Calculated properties

reaction TiCpCl3* → TiCpCl2* + Cl* on Al-terminated Al3Ti(110) precovered with 5.0 C2H5 per nm², 1.4 nm² cell | rev-vdW-DF2 (remark: this method missed its lab check on clean surfaces' barriers; the program warned about an electronic state; the layer rearranges into a higher form than its reference, and a lower one may exist; it binds differently on the clean surface) | transition-state energy relative to that on the clean surface, both referenced to the gas phase 0.86 eV
the reaction SiCl4* → SiCl3* + Cl* on Si-terminated Mo3Si(110) precovered with 7.4 Cl per nm², 1.35 nm² cell | r2SCAN+rVV10//rev-vdW-DF2 (remark: the same calculation in rev-vdW-DF2 missed its lab check on clean surfaces' barriers; the layer rearranges into a higher form than its reference, and a lower one may exist; the clean surface's value is doubtful) | transition-state energy relative to that on the clean surface, both referenced to the gas phase 1.66 eV
the reaction Ru(tmm)(CO)3* → Ru(tmm)(CO)2* + CO* on Ru(10-15) precovered with 2.4 tmm per nm², 1.69 nm² cell, tmm: trimethylenemethane | RPBE//rev-vdW-DF2 (remark: the clean surface's value is doubtful) | transition-state energy relative to that on the clean surface, both referenced to the gas phase 2.94 eV
step RhCl(CO)₂* + O* → RhCl(CO)* + CO₂* on Rh(211) with a preadsorbed O coverage of 7.5 nm⁻², 1.07 nm² cell | rev-vdW-DF2 (remark: this method missed its lab check on clean surfaces' barriers; the barrier may be too high, as the path starts above the reactants' lowest state; the layer rearranges into a higher form than its reference, and a lower one may exist; the clean surface's value is doubtful; the barrier may be too low, as DFT didn't follow the whole path; it binds differently on the clean surface) | transition-state energy relative to that on the clean surface, both referenced to the gas phase 3.08 eV
H-elimination step Mo((CH₃)₃CN)2(N(CH₃)₂)2* → Mo((CH₃)₃CN)2(CH₃NCH₂)(N(CH₃)₂)* + H* on an Mo(321) surface carrying 7.8 O atoms nm⁻², 1.67 nm² cell | rev-vdW-DF2 (remark: this method missed its lab check on clean surfaces' barriers; the layer rearranges into a higher form than its reference, and a lower one may exist; the clean surface's value is doubtful) | transition-state energy relative to that on the clean surface, both referenced to the gas phase 2.36 eV
dissociation of adsorbed Ir(C₂H₄) into adsorbed Ir and adsorbed C₂H₄ on the Ir(111) surface at an initial nitrogen coverage of 5.8 atoms/nm², 1.03 nm² cell | optB88-vdW//rev-vdW-DF2 (remark: the same calculation in rev-vdW-DF2 missed its lab check on clean surfaces' barriers; the surface itself rearranges; the clean surface was searched harder than the layer; only an estimate, as no saddle converged) | transition-state energy relative to that on the clean surface, both referenced to the gas phase 1.27 eV
reaction Ni(acac)2* → Ni(acac)* + acac* on Al/Ni-terminated NiAl(110) precovered with 4.9 C2H5 per nm², 1.64 nm² cell, acac: acetylacetonate | r2SCAN+rVV10//rev-vdW-DF2 (remark: the same calculation in rev-vdW-DF2 missed its lab check on clean surfaces' barriers; the layer rearranges into a higher form than its reference, and a lower one may exist; getting through the layer probably has a higher barrier; DFT didn't follow the whole path; it binds differently on the clean surface; the clean surface's value is doubtful; the top lies below the separated reactants or products) | transition-state energy relative to that on the clean surface, both referenced to the gas phase 1.07 eV
SiH₃N(CH₃)₂* → SiH₂N(CH₃)₂* + H* on Si-terminated CoSi₂(111) with 3.4 EtCp nm⁻² preadsorbed, 1.49 nm² cell | r2SCAN+rVV10//rev-vdW-DF2 (remark: the same calculation in rev-vdW-DF2 missed its lab check on clean surfaces' barriers; the layer has a lower arrangement that the search missed; the barrier may be too high, as the path starts above the reactants' lowest state; the clean surface was searched harder than the layer; it binds differently on the clean surface; the clean surface's cell may differ in width; the clean surface's value is doubtful) | transition-state energy relative to that on the clean surface, both referenced to the gas phase 2.10 eV